Simulation summary

DFT-r2SCAN run on SiC (space group F-43m), V on Si's site at the C core of the Lomer edge dislocation, Burgers vector 1/2⟨110⟩, line along ⟨110⟩, glide plane (001), core structure: 5/7 ring, one defect per 12.3 Å of line (remark: this method missed its lab check in Si; may be much too strong, as the cell's other dislocations add to the shear; the crystal between the cell's cores is strongly sheared) finished: binding energy to the dislocation (positive if they attract, Fermi level at mid-gap, charge 0 at the core and +1 in the bulk) = 0.78 eV, binding energy to the dislocation (positive if they attract, charge +1) = 0.49 eV, binding energy to the dislocation (positive if they attract, charge 0) = 0.99 eV
DFT-r2SCAN run on AlAs (space group F-43m, #216), zinc interstitial at the As-core 30-degree Shockley partial, Burgers vector 1/6⟨112⟩, line along ⟨110⟩, glide plane (111), core structure: glide set, with its core atoms paired along the line, one defect per 16.1 Å of line (remark: this method missed its lab check in Si) finished: binding energy to the dislocation (positive if they attract, Fermi level 0.69 eV above the valence band) = 2.02 eV, binding energy to the dislocation (positive if they attract, Fermi level 1.05 eV above the valence band) = 2.74 eV
DFT-r2SCAN run on GaAs (space group F-43m, #216), chromium replacing gallium at the arsenic core of the Lomer edge dislocation, Burgers vector 1/2⟨110⟩, line along ⟨110⟩, glide plane (001), core structure: 5/7 ring, one defect per 16.0 Å of line (remark: this method missed its lab check in Si; may be much too strong, as the cell's other dislocations add to the shear; includes the potential of a charged line, which depends on the cell; the crystal between the cell's cores is strongly sheared) finished: binding energy to the dislocation (positive if they attract, Fermi level 0.24 eV above the valence band) = 0.77 eV, binding energy to the dislocation (positive if they attract, Fermi level 0.37 eV above the valence band) = 0.90 eV
HSE06 on r2SCAN geometries run on Si (space group Fd-3m, #227), interstitial Ni at the perfect screw dislocation, Burgers vector 1/2⟨110⟩, line along ⟨110⟩, core structure: glide set, reconstructed with a double period, one defect per 15.4 Å of line (remark: the same calculation in r2SCAN missed its lab check) finished: binding energy to the dislocation (positive if they attract, Fermi level 0.22 eV above the valence band) = 0.62 eV, binding energy to the dislocation (positive if they attract, Fermi level 0.95 eV above the valence band) = 0.62 eV
DFT-PBEsol run on Ta (space group Im-3m, #229), substitutional S (Ta site) at the mixed-character 1/2⟨111⟩ dislocation with 71° between line and Burgers vector, b = 1/2⟨111⟩, ξ ∥ ⟨111⟩, (110) glide plane, defect repeated periodically every 8.5 Å along the line (remark: the same calculation in r2SCAN missed its lab check) finished: binding energy to the dislocation (positive if they attract) = 1.79 eV
DFT-r2SCAN run on InP (space group F-43m), Se on P's site at the P core of the 90° Shockley partial, Burgers vector 1/6⟨112⟩, line along ⟨110⟩, glide plane (111), core structure: glide set, with the double-period reconstruction, one defect per 16.7 Å of line (remark: this method missed its lab check in Si; includes the potential of a charged line, which depends on the cell) finished: binding energy to the dislocation (positive if they attract, Fermi level 0.49 eV above the valence band) = -0.14 eV, binding energy to the dislocation (positive if they attract, Fermi level 1.03 eV above the valence band) = 0.81 eV
dielectric-dependent r2SCAN hybrid on r2SCAN geometries run on Ge (space group Fd-3m), Au on Ge's site at the Lomer edge dislocation, Burgers vector 1/2⟨110⟩, line along ⟨110⟩, glide plane (001), core structure: 5/7 ring, one defect per 16.1 Å of line (remark: the same calculation in r2SCAN missed its lab check in Si; may be much too strong, as the cell's other dislocations add to the shear; an electronic state is unsure; the crystal between the cell's cores is strongly sheared) finished: binding energy to the dislocation (positive if they attract, Fermi level 12% of the way up the gap, charge -1 at the core and +1 in the bulk) = 0.84 eV
HSE06 on r2SCAN geometries run on ZnO (space group P6_3mc, #186), Na_i at a perfect screw dislocation on the basal plane, Burgers vector 1/3⟨11-20⟩, line along ⟨11-20⟩, core structure: shuffle set, in the middle of a six-membered ring, one defect per 12.9 Å of line (remark: the same calculation in r2SCAN missed its lab check in Si) finished: binding energy to the dislocation (positive if they attract, charge +1) = 0.31 eV
DFT-r2SCAN run on BAs (space group F-43m), N on As's site at the As core of the 30° Shockley partial, Burgers vector 1/6⟨112⟩, line along ⟨110⟩, glide plane (111), core structure: glide set, with its core atoms paired along the line, one defect per 13.5 Å of line (remark: this method missed its lab check in Si) finished: binding energy to the dislocation (positive if they attract, charge 0) = 0.82 eV
RPBE on PBEsol geometries run on W (space group Im-3m, #229), Rh replacing W at a ⟨100⟩ dislocation of edge character, dislocation with b = ⟨100⟩ lying along ⟨011⟩ in the (011) slip plane, defect–image distance 8.9 Å along the line (remark: the same calculation in r2SCAN missed its lab check) finished: binding energy to the dislocation (positive if they attract) = 1.78 eV
r2SCAN on PBEsol geometries run on Nb (space group Im-3m, #229), Nb interstitial at the 1/2⟨111⟩ edge dislocation, b = 1/2⟨111⟩, ξ ∥ ⟨112⟩, (110) glide plane, defect repeated periodically every 8.0 Å along the line (remark: this method missed its lab check in other metals; may not be converged with the cell's size) finished: binding energy to the dislocation (positive if they attract) = 3.13 eV
dielectric-dependent r2SCAN hybrid on r2SCAN geometries run on ZnS (space group F-43m, #216), phosphorus on the sulfur sublattice at the S-core 30° Shockley partial dislocation, Burgers vector 1/6⟨112⟩, line along ⟨110⟩, glide plane (111), core structure: glide set, unreconstructed, one defect per 15.2 Å of line (remark: the same calculation in r2SCAN missed its lab check in Si; includes the potential of a charged line, which depends on the cell) finished: binding energy to the dislocation (positive if they attract, Fermi level at mid-gap, charge +1 at the core and -1 in the bulk) = 0.95 eV
HSE06 on r2SCAN geometries run on AlSb (space group F-43m, #216), C substituting for Sb at the Al core of a 30° Shockley partial, Burgers vector 1/6⟨112⟩, line along ⟨110⟩, glide plane (111), core structure: glide set, with its core atoms paired along the line, one defect per 17.5 Å of line (remark: the same calculation in r2SCAN missed its lab check in Si; includes the potential of a charged line, which depends on the cell) finished: binding energy to the dislocation (positive if they attract, charge -1) = 0.32 eV
DFT-PBEsol run on Au (space group Fm-3m, #225), H interstitial at the 1/2⟨110⟩ edge dislocation, b = 1/2⟨110⟩, ξ ∥ ⟨112⟩, (111) glide plane, defect repeated periodically every 10.0 Å along the line (remark: the same calculation in r2SCAN missed its lab check in other metals) finished: binding energy to the dislocation (positive if they attract) = 0.20 eV